At the DFT-r2SCAN level, a C interstitial defect in cubic calcium fluoride (CaF2) (space group Fm-3m) (remark: the spin is unsure; a lower state may be missing) shows an on-site magnetic moment of C in the +1 charge state, integrated over the PAW sphere of 0.49 μB, an on-site magnetic moment of C in the 0 charge state, integrated over the PAW sphere of 0.88 μB, an on-site magnetic moment of C in the -1 charge state, integrated over the PAW sphere of 0.41 μB, an on-site magnetic moment of C in the -2 charge state, integrated over the PAW sphere of 0.82 μB and an on-site magnetic moment of C in the -3 charge state, integrated over the PAW sphere of 0.41 μB.